Calculated properties

Crystal	Space group	System	Theory	Remark	Result
Cr4 In1 Mo1 V6	Immm, #71	-	DFT-r2SCAN	-	density ρ 7.512 g/cm³; average nearest-neighbor distance ⟨dNN⟩ 2.475 Å; lattice constant a 4.301 Å; unit cell dimension b 5.971 Å; lattice parameter c 12.47 Å; average distance from Cr to its 8 nearest neighbors 2.561 Å
WPd3	I4/mmm	-	DFT-r2SCAN	-	volume 14.8 Å³ per atom
Cu1 Mn1 Se2 Tl1	I4̄m2, #119	point defect v_Cu×, 25-atom supercell	DFT-r2SCAN	not the ground state	total magnetic moment per cell 24 μ_B; highest spin moment of any atom 4.318 μ_B
ferroelectric RbH2PO4	Fdd2	F substituting for O (next to 1 H and 1 P), 1 in 16	DFT-HSE06	-	computed maximum gap around the Fermi energy 6.259 eV; computed energy separation between the highest filled and lowest empty states 0.000 eV
Ag3 Bi1 Se4	Pmn2₁, #31	point defect v_Ag× (site 1 of 2), 32-atom host supercell, chemical potentials taken from the elemental phases	DFT-HSE06	doubtful: it includes the strain energy of another functional's geometry	formation energy 1.23 eV
N1 V2 Zn1	R3̄m, #166	(112̄0) slab, 7.1 Å thin film	DFT-HSE06	-	work function φ 3.62 eV
Ga1 Mg4 Si1 Sn2 Sr4	Pm, #6	-	DFT-r2SCAN	-	volume 28.5 Å³ per atom
Cu3 Ni1 O14 V4	P1, #1	-	MACE-MPA-0 (machine-learned potential)	-	bulk modulus B0 54 GPa